DFT results

[r2SCAN] Rb2CaZnF6 (Fm-3m, cubic): mean Bader basin volume (Rb) = 23.7 Å³, mean Bader basin volume (Ca) = 11.2 Å³, mean Bader basin volume (Zn) = 8.5 Å³, mean Bader basin volume (F) = 14.8 Å³
[r2SCAN] La2Pd2Pt6Sb (Amm2, orthorhombic): mean Bader basin volume (La) = 20.9 Å³, mean Bader basin volume (Pd) = 17.7 Å³, mean Bader basin volume (Pt) = 20.3 Å³, mean Bader basin volume (Sb) = 20.0 Å³
[r2SCAN] TaNbNiP (P21/m, monoclinic): mean Bader basin volume (Ta) = 14.2 Å³, mean Bader basin volume (Nb) = 14.1 Å³, mean Bader basin volume (Ni) = 13.2 Å³, mean Bader basin volume (P) = 15.9 Å³
[r2SCAN] HfCrP (Pnma, orthorhombic): mean Bader basin volume (Hf) = 13.8 Å³, mean Bader basin volume (Cr) = 11.9 Å³, mean Bader basin volume (P) = 18.8 Å³
[r2SCAN+rVV10] C16H18Cl2N2Pd (P-1, triclinic): mean Bader basin volume (N) = 11.7 Å³, mean Bader basin volume (H) = 6.3 Å³, mean Bader basin volume (Pd) = 18.8 Å³, mean Bader basin volume (C) = 10.1 Å³, mean Bader basin volume (Cl) = 31.5 Å³
[r2SCAN+rVV10] TiTeSe (P21/m, monoclinic): mean Bader basin volume (Ti) = 10.2 Å³, mean Bader basin volume (Te) = 35.1 Å³, mean Bader basin volume (Se) = 30.1 Å³
[r2SCAN] Mg4Pd5Sn4 (R3m, rhombohedral): mean Bader basin volume (Mg) = 6.3 Å³, mean Bader basin volume (Pd) = 25.1 Å³, mean Bader basin volume (Sn) = 25.8 Å³
[r2SCAN] Au2Al2Sn (P63/mmc, hexagonal): mean Bader basin volume (Au) = 31.2 Å³, mean Bader basin volume (Al) = 8.2 Å³, mean Bader basin volume (Sn) = 20.8 Å³
[r2SCAN+rVV10] NbS4I (C2/c): mean Bader basin volume (Nb) = 12.1 Å³, mean Bader basin volume (S) = 25.2 Å³, mean Bader basin volume (I) = 42.0 Å³
[r2SCAN+rVV10] Rb2ZrBi2 (Ibam, orthorhombic): mean Bader basin volume (Rb) = 33.9 Å³, mean Bader basin volume (Zr) = 20.1 Å³, mean Bader basin volume (Bi) = 67.0 Å³
[r2SCAN+rVV10] C14H20Cl2N4O4 (P-1, triclinic): mean Bader basin volume (C) = 9.1 Å³, mean Bader basin volume (H) = 5.8 Å³, mean Bader basin volume (O) = 16.8 Å³, mean Bader basin volume (N) = 12.6 Å³, mean Bader basin volume (Cl) = 27.9 Å³
[r2SCAN] HoPdSn (P-62m, hexagonal): mean Bader basin volume (Ho) = 16.6 Å³, mean Bader basin volume (Pd) = 23.4 Å³, mean Bader basin volume (Sn) = 24.1 Å³